First-principles data

We ran r2SCAN+rVV10 on TlBiS₂(0001) on a MnTe(0001) substrate and found that its work of separation W_sep is 0.42 J m-2, its minimum interfacial distance is 3.76 angstrom and its interface dipole is -0.90 eV. We ran r2SCAN+rVV10 on Pm(0001) on a SrMg₂Sb₂(0001) substrate (remark: this method failed a lab check: work of separation) and found that its work of separation W_sep is 1.49 J m-2. When P42/mnm MoO2(101) on F-43m AlAs(110) is calculated with r2SCAN+rVV10 (remark: this method failed a lab check: work of separation), the work of separation W_sep is 1.12 J m-2. We ran r2SCAN+rVV10 on Rh(001) on Al2O3(100) (β-gallia structure) (remark: this method failed a lab check: a work of adhesion's change between two substrates) and found that its work of separation W_sep is 0.94 J m-2, its effective work of adhesion min(W_sep, 2γ_metal) is 0.94 J m-2 and its θ_c is 134 deg. We ran r2SCAN+rVV10 on NiMnSb(110) on a Cu₃NbSe₄(110) substrate (remark: this method failed a lab check: work of separation) and found that its work of separation W_sep is 1.06 J m-2. We ran r2SCAN+rVV10 on Ta₂O₅(100) on a ZrSe₃(001) substrate and found that its work of separation W_sep is 0.36 J m-2, its minimum interfacial distance is 3.08 angstrom and its interface dipole is 0.49 eV. When SrN₂O₆(111) on a GaS(0001) substrate is calculated with r2SCAN+rVV10, the work of separation W_sep is 0.17 J m-2, the minimum interfacial distance is 3.15 angstrom and the interface dipole is 0.17 eV. We ran r2SCAN+rVV10 on CoSi(111) on a Cu₂O(111) substrate (remark: this method failed a lab check: work of separation) and found that its work of separation W_sep is 2.57 J m-2. When bilayer TaTe2 is calculated with r2SCAN+rVV10 (remark: this method failed a lab check: work of separation), the ideal work of separation is 0.451 J m-2. When Pnma SrCaSn(001) on P63mc CdSe(0001)A is calculated with r2SCAN+rVV10, the work of separation W_sep is 1.12 J m-2, the minimum interfacial distance is 2.76 angstrom and the interface dipole is -1.11 eV. When InAs(110) on a CaSe(100) substrate is calculated with r2SCAN+rVV10, the work of separation W_sep is 0.53 J m-2, the minimum interfacial distance is 2.90 angstrom and the interface dipole is 1.24 eV. We ran r2SCAN+rVV10 on ScSi(001) on an InNbO₄(010) substrate (remark: this method failed a lab check: work of separation) and found that its work of separation W_sep is 1.69 J m-2. When Ga(010) on Ga-ended Ti2GaC(0001) (211 MAX structure) is calculated with r2SCAN+rVV10, the work of separation W_sep is 2.17 J m-2, the effective work of adhesion min(W_sep, 2γ_metal) is 2.17 J m-2, the θ_c is 50 deg and the interfacial separation is 2.30 angstrom. We ran r2SCAN+rVV10 on PtS₂(0001) on an InF₃(0001) substrate and found that its work of separation W_sep is 0.14 J m-2, its minimum interfacial distance is 2.84 angstrom and its interface dipole is -0.21 eV. We ran r2SCAN+rVV10 on the Ir(111)/CaF₂(110) interface (remark: this method failed a lab check: a work of adhesion's change between two substrates) and found that its work of separation W_sep is 0.55 J m-2, its effective work of adhesion min(W_sep, 2γ_metal) is 0.55 J m-2 and its θ_c is 144 deg. When LaCrO₃(100) on a TmOI(001) substrate is calculated with r2SCAN+rVV10, the work of separation W_sep is 0.35 J m-2, the minimum interfacial distance is 3.39 angstrom and the interface dipole is 0.25 eV. When NbB(010) on a Ta₂C(101̄0) substrate is calculated with r2SCAN+rVV10, the work of separation W_sep is 5.26 J m-2, the minimum interfacial distance is 2.41 angstrom and the ΔΦ (film relative to the substrate) is 0.40 eV. When CdGeAs₂(110) on a BiInO₃(100) substrate is calculated with r2SCAN+rVV10, the work of separation W_sep is 1.13 J m-2, the minimum interfacial distance is 1.79 angstrom and the interface dipole is 0.04 eV. When rhombohedral Al₂O₃(011̄2) on an YFeO₃(110) substrate is calculated with r2SCAN+rVV10, the work of separation W_sep is 2.20 J m-2, the minimum interfacial distance is 1.80 angstrom and the interface dipole is 1.65 eV. When the Cu(111)/K-terminated KMgF₃(001) interface is calculated with r2SCAN+rVV10 (remark: this method failed a lab check: a work of adhesion's change between two substrates), the work of separation W_sep is 0.32 J m-2, the effective work of adhesion min(W_sep, 2γ_metal) is 0.32 J m-2 and the θ_c is 146 deg. We ran r2SCAN+rVV10 on Im-3m Na(110) on P-3m1 Ge2Sb2Te5(0001) (remark: this method failed a lab check: work of separation) and found that its work of separation W_sep is 0.68 J m-2. We ran r2SCAN+rVV10 on Cc Cu2SiS3(010) on P-3m1 Ba3MgNb2O9(11-20) and found that its work of separation W_sep is 1.06 J m-2, its minimum interfacial distance is 1.64 angstrom and its interface dipole is 2.14 eV. When hexagonal BN(0001) on a Ca₃SnO(110) substrate is calculated with r2SCAN+rVV10, the work of separation W_sep is 0.30 J m-2, the minimum interfacial distance is 2.80 angstrom and the interface dipole is -0.58 eV.